DFT results

beta-silicon nitride, H interstitial paired with substitutional C on the N site (H_i–C_N), at the N site with 3 Si neighbors (average distance 1.73 Å), spin moment 0 μB in the +2 charge state and 1 μB in the +1 charge state, with the +1 charge state in a metastable structure; HSE06 + one-dimensional multiphonon theory (remark: a lower electronic state was found; one charge is never the lowest (negative U); the pair isn't bound at some charges; one vibration describes it poorly; other routes probably dominate; such values missed their lab check badly, and real capture can be far faster); direct multiphonon electron capture cross-section at 300 K, charge state +2 1.1e-21 cm²; direct multiphonon electron capture cross-section at 150 K, charge state +2 1.6e-21 cm²; direct multiphonon electron capture cross-section at 450 K, charge state +2 1.5e-21 cm²; direct multiphonon rate coefficient for electron capture at T = 300 K into the defect with initial charge q = +2 1.6e-14 cm³/s; Eσ for electron capture near 300 K, initial charge state q = +2 0.00 eV